DFT results

DFT (PBEsol) predicts that GaLuO3 (Cm) has an average nearest-neighbor distance around Lu (CN = 4) of 2.119 angstrom.